Calculated properties

According to r2SCAN+D3(BJ)-ATM, a tin atom occupying a phosphorus lattice site (Sn_P) in Al1 O4 P1 [Cmcm] (substituted fraction x = 1/8) has a total magnetization of the cell of 1 Bohr magnetons and a maximum local spin moment of 0.314 Bohr magnetons. At the PBEsol+SOC level, a substitutional cobalt dopant (Co_Si) in hexagonal diamond Si (substituted fraction x = 1/36) (remark: doubtful) shows a total magnetization of the cell of 0.500 Bohr magnetons, a maximum local spin moment of 0.266 Bohr magnetons and a maximum absolute m_orb over all atomic sites of 0.030 Bohr magnetons. At the DFT (PBEsol) level, a neutral indium-on-phosphorus antisite defect (In_P) (site 2 of 5) in Al1 In5 P5 Sb1 [P3m1] (48-site supercell) shows a total magnetization of the cell of 0.066 Bohr magnetons and a maximum local spin moment of 0.013 Bohr magnetons. According to hybrid DFT (HSE06), an iron atom occupying a silver lattice site (Fe_Ag) in wurtzite-stannite Ag2HgSnSe4 (substituted fraction x = 1/8) has a total magnetization of the cell of 5 Bohr magnetons and a maximum local spin moment of 3.762 Bohr magnetons. At the optB88-vdW level, a neutral arsenic monovacancy (V_As) (site 3 of 3) in Al1 As5 Ga6 Sb2 [I-4m2] (28-site supercell) (remark: doubtful) shows a total magnetization of the cell of 0.292 Bohr magnetons and a maximum local spin moment of 0.049 Bohr magnetons. At the DFT (r2SCAN) level, a neutral tin monovacancy (V_Sn) (4-fold site) in Mg1 O4 Sn1 Zn1 [Cm] (28-site supercell) shows a total magnetization of the cell of 4 Bohr magnetons and a maximum local spin moment of 0.626 Bohr magnetons. According to SCAN+rVV10, C substituting for N in RaHN [I4mm] (1 in 8) has a total magnetization of the cell of 1 Bohr magnetons and a maximum local spin moment of 0.399 Bohr magnetons. At the TPSSh level, a chlorine atom occupying an oxygen lattice site (Cl_O) (next to 3 Co and 1 Cu) in Co1 Cr1 Cu2 O4 [C2/m] (substituted fraction x = 1/16) (remark: doubtful) shows a total magnetization of the cell of 0.500 Bohr magnetons and a maximum local spin moment of 2.773 Bohr magnetons. According to WC, a neutral oxygen monovacancy (v_O) (site 8 of 12) in O12 V5 [P1] (34-site supercell) has a total magnetization of the cell of 4 Bohr magnetons and a maximum local spin moment of 0.871 Bohr magnetons. According to OFR2, a neutral indium monovacancy (V_In) (site 2 of 7) in Ga1 In7 S4 Se4 [P1] (32-site supercell) (remark: doubtful) has a total magnetization of the cell of 0.339 Bohr magnetons and a maximum local spin moment of 0.070 Bohr magnetons. According to DFT-LDA, a neutral phosphorus monovacancy (V_P) (4-fold site) in Cd4 Cs1 P3 [P4/mmm] (32-site supercell) (remark: doubtful) has a total magnetization of the cell of 0.000 Bohr magnetons and a maximum local spin moment of 0.000 Bohr magnetons. According to DFT-LDA, a cobalt atom occupying a magnesium lattice site (Co_Mg) in wurtzite MgSe (substituted fraction x = 1/24) has a total magnetization of the cell of 3 Bohr magnetons and a maximum local spin moment of 2.313 Bohr magnetons. At the r2SCAN+rVV10 level, an antimony atom occupying a tellurium lattice site (Sb_Te) (site 3 of 3) in Ba2 Mn1 Te3 [Pnma] (substituted fraction x = 1/24) (remark: not the ground state) shows a total magnetization of the cell of 39 Bohr magnetons and a maximum local spin moment of 4.476 Bohr magnetons. According to DFT (r2SCAN), Cl substituting for O (site 5 of 7) in BaV2P4O14 [P-1] (1 in 28) has a total magnetization of the cell of 9 Bohr magnetons and a maximum local spin moment of 1.972 Bohr magnetons. At the DFT (r2SCAN) level, an antimony atom occupying a zinc lattice site (Sb_Zn) (site 1 of 2) in Cd1 Se4 Zn3 [P-4m2] (with 4.17% antimony) (remark: doubtful: the moment doesn't fit the electron count, so bands are partly filled on this k-mesh) shows a total magnetization of the cell of 0.750 Bohr magnetons and a maximum local spin moment of 0.254 Bohr magnetons. According to r2SCAN+rVV10, Rh substituting for Cu in delafossite YCuO2 [R-3m] (1 in 7) has a total magnetization of the cell of 2 Bohr magnetons and a maximum local spin moment of 1.377 Bohr magnetons.